Formula & Space group & Theory & Result \\
\hline
Ca2Ir3PtSi4 & P-4m2 & DFT (r2SCAN) & unscreened plasma energy of free electrons 3.93 eV; least unscreened plasma energy over polarisations 2.42 eV; lowest plasmon 18.60 eV; plasmonic quality −ε1/ε2 at 633 nm 0.63; sunlight absorbed by an opaque piece 38 %; daylight through a 10 nm film 36 % \\
MgCo2B2 & Fddd & DFT (r2SCAN) & unscreened plasma energy of free electrons 1.70 eV; least unscreened plasma energy over polarisations 0.91 eV; lowest plasmon 19.33 eV; plasmonic quality −ε1/ε2 at 633 nm 0.07; sunlight absorbed by an opaque piece 49 %; daylight through a 10 nm film 34 % \\
B2 HoZn & - & DFT (r2SCAN) & unscreened plasma energy of free electrons 4.47 eV; lowest plasmon 13.09 eV; sunlight absorbed by an opaque piece 47 %; daylight through a 10 nm film 25 %; mean interband ε2 from 800 to 2500 nm 16 \\
HoNiGa4 & No. 63 & DFT (r2SCAN) & unscreened plasma energy of free electrons 4.85 eV; least unscreened plasma energy over polarisations 3.66 eV; lowest plasmon 14.70 eV; plasmonic quality −ε1/ε2 at 633 nm 0.11; sunlight absorbed by an opaque piece 36 %; daylight through a 10 nm film 16 % \\